We ran ωB97X-D3(BJ) on gaseous Ru(CO)2(PF3) (name: dicarbonyl(trifluorophosphine)ruthenium) and found that its Ru–C interatomic distance (central atom to ligand) is 1.915 Å, its d(Ru–P) is 2.090 Å, its θ(C–Ru–C) is 147 deg, its smallest carbon–ruthenium–phosphorus angle is 88 deg and its widest C–Ru–P angle is 90 deg.

When the gas-phase reaction Ru(EtCp)(dmpd) + Si(NH2)4 → Ru(NHSi(NH2)3)(EtCp) + Hdmpd (second reactant: a molecular model of an amino group; surface modeled: silicon nitride; Hdmpd: 2,4-dimethyl-1,3-pentadiene, dmpd: 2,4-dimethylpentadienyl) is calculated with ωB97X-D3(BJ), the R_Ru–C (reacting bond in reactant 1) is 2.13 Å, the Mayer bond order (MBO) of the reactive Ru–C bond in the first reactant is 2.96, the Hirshfeld stockholder charge of the first reactant's ruthenium atom is 0.34 e, the d(H–N) of the reacting bond in the second reactant is 1.01 Å and the MBO of the reacting H–N bond in reactant 2 is 0.95.

We ran ωB97X-D3(BJ) on the transition state of the gas-phase protolysis Ru(C2H5)Cp(CO)2 + N2H4 → Ru(NH2NH)Cp(CO)2 + C2H6 (singlet reaction channel) and found that its r_Ru–C (breaking bond) is 2.34 Å, its Mayer bond order of the breaking Ru–C bond is 0.47, its r_H–N (breaking bond) is 1.25 Å, its Mayer bond order of the breaking H–N bond is 0.40, its r_Ru–N (forming bond) is 2.13 Å and its Ru–N Mayer bond order (forming bond) is 0.76.

When the gas-phase reaction Ru(C2H5)Cp(CO)2 + SiF(OSiH3)3 → RuCpF(CO)2 + Si(OSiH3)3(CH2CH3) (second reactant: a molecular model of a fluoride; surface modeled: silica) is calculated with ωB97X-D3(BJ), the R_Ru–C (reacting bond in reactant 1) is 2.13 Å, the Mayer bond order (MBO) of the reactive Ru–C bond in the first reactant is 0.91, the Hirshfeld stockholder charge of the first reactant's ruthenium atom is 0.33 e, the d(Si–F) of the reacting bond in the second reactant is 1.58 Å, the MBO of the reacting Si–F bond in reactant 2 is 1.22 and the second reactant's Hirshfeld charge on the reaction-site silicon atom is 0.63 e.

We ran ωB97X-D3(BJ) on the gas-phase ligand exchange Ru(CH3)Cp(CO)2 + BH3 → RuHCp(CO)2 + BH2CH3 and found that its R_Ru–C (reacting bond in reactant 1) is 2.12 Å, its Mayer bond order (MBO) of the reactive Ru–C bond in the first reactant is 0.94, its Hirshfeld stockholder charge of the first reactant's ruthenium atom is 0.33 e, its d(B–H) of the reacting bond in the second reactant is 1.20 Å, its MBO of the reacting B–H bond in reactant 2 is 0.98 and its Hirshfeld charge on B in the second reactant is 0.18 e.

When the gas-phase ligand exchange Ru(C2H5)Cp(CO)2 + BH3 → RuHCp(CO)2 + BH2CH2CH3 is calculated with ωB97X-D3(BJ), the R_Ru–C (reacting bond in reactant 1) is 2.13 Å, the Mayer bond order (MBO) of the reactive Ru–C bond in the first reactant is 0.91, the Hirshfeld stockholder charge of the first reactant's ruthenium atom is 0.33 e, the d(B–H) of the reacting bond in the second reactant is 1.20 Å, the MBO of the reacting B–H bond in reactant 2 is 0.98 and the Hirshfeld charge on B in the second reactant is 0.18 e.

We ran ωB97X-D3(BJ) on the gas-phase silylation Ru(C2H5)Cp(CO)2 + SiH4 → Ru(C2H5)(SiH3)(CO)2 + CpH and found that its R_Ru–C (reacting bond in reactant 1) is 2.25 Å, its Mayer bond order (MBO) of the reactive Ru–C bond in the first reactant is 1.82, its Hirshfeld stockholder charge of the first reactant's ruthenium atom is 0.33 e, its d(H–Si) of the reacting bond in the second reactant is 1.48 Å and its MBO of the reacting H–Si bond in reactant 2 is 0.96.

When gaseous RuMeF⁺ (quartet, cation of: fluoro(methyl)ruthenium) is calculated with ωB97X-D3(BJ), the d(Ru–C) is 1.981 Å, the d(Ru–F) is 1.797 Å and the angle subtended at Ru by C and F is 106 deg.

When gaseous Ru(CO)(NH3)⁺ (quartet, cation of: ammine(carbonyl)ruthenium) is calculated with ωB97X-D3(BJ) (remark: a ground state's spin is unsure), the d(Ru–C) is 1.957 Å, the d(Ru–N) is 2.199 Å and the angle subtended at Ru by C and N is 180 deg.

When the transition state of the gas-phase ligand exchange Ru(EtCp)(dmpd) + AlH3 → RuH(EtCp) + AlH2(dmpd) (singlet path, step 1 of 2; dmpd: 2,4-dimethylpentadienyl) is calculated with ωB97X-D3(BJ), the Ru-C bond length (bond that breaks during the reaction) is 2.15 Å, the Ru-C Mayer bond order (bond broken by the reaction) is 2.40, the Al-H bond length (bond that breaks during the reaction) is 1.62 Å, the Al-H Mayer bond order (bond broken by the reaction) is 0.76, the Ru-H bond distance (bond that forms during the reaction) is 2.41 Å and the Ru-H Mayer bond order (bond formed by the reaction) is 0.15.

When gaseous Ru(CO)2(PF3)⁺ (doublet, cation of: dicarbonyl(trifluorophosphine)ruthenium) is calculated with ωB97X-D3(BJ), the Ru–C interatomic distance (central atom to ligand) is 1.999 Å, the d(Ru–P) is 2.159 Å, the θ(C–Ru–C) is 179 deg, the smallest carbon–ruthenium–phosphorus angle is 89 deg and the widest C–Ru–P angle is 90 deg.

We ran ωB97X-D3(BJ) on the gas-phase protolysis Ru(C2H5)Cp(CO)2 + N2H4 → Ru(NH2NH)(C2H5)(CO)2 + CpH and found that its R_Ru–C (reacting bond in reactant 1) is 2.25 Å, its Mayer bond order (MBO) of the reactive Ru–C bond in the first reactant is 1.82, its Hirshfeld stockholder charge of the first reactant's ruthenium atom is 0.33 e, its d(H–N) of the reacting bond in the second reactant is 1.02 Å and its MBO of the reacting H–N bond in reactant 2 is 0.99.

We ran ωB97X-D3(BJ) on gaseous Ru(CO)2(PMe3)⁻ (doublet, anion of: dicarbonyl(trimethylphosphine)ruthenium) and found that its Ru–C interatomic distance (central atom to ligand) is 1.854 Å, its d(Ru–P) is 2.201 Å, its θ(C–Ru–C) is 125 deg and its angle subtended at Ru by C and P is 91 deg.

We ran ωB97X-D3(BJ) on the reactant complex of the gas-phase ligand exchange Ru(EtCp)2 + AlH3 → RuH(EtCp) + AlH2(EtCp) (multiplicity = 1) and found that its Ru-C bond length (bond that breaks during the reaction) is 2.15 Å, its Ru-C Mayer bond order (bond broken by the reaction) is 2.30, its Al-H bond length (bond that breaks during the reaction) is 1.59 Å, its Al-H Mayer bond order (bond broken by the reaction) is 0.96, its Ru-H bond distance (bond that forms during the reaction) is 4.68 Å and its Ru-H Mayer bond order (bond formed by the reaction) is 0.00.

We ran ωB97X-D3(BJ) on the gas-phase reaction RuCp2 + Si(OH)4 → Ru(OSi(OH)3)Cp + CpH (second reactant: a molecular model of a silanol, in a model with no Si-H; surface modeled: silica) and found that its R_Ru–C (reacting bond in reactant 1) is 2.17 Å, its Mayer bond order (MBO) of the reactive Ru–C bond in the first reactant is 2.44, its Hirshfeld stockholder charge of the first reactant's ruthenium atom is 0.30 e, its d(H–O) of the reacting bond in the second reactant is 0.96 Å and its MBO of the reacting H–O bond in reactant 2 is 0.94.

When the product complex of the gas-phase silylation Ru(CH3)Cp(CO)2 + SiH4 → Ru(SiH3)(CH3)(CO)2 + CpH (multiplicity = 1) is calculated with ωB97X-D3(BJ), the Ru-C bond length (bond that breaks during the reaction) is 2.16 Å, the Ru-C Mayer bond order (bond broken by the reaction) is 2.19, the H-Si bond length (bond that breaks during the reaction) is 5.42 Å, the H-Si Mayer bond order (bond broken by the reaction) is 0.00, the Ru-Si bond distance (bond that forms during the reaction) is 2.43 Å and the Ru-Si Mayer bond order (bond formed by the reaction) is 0.77.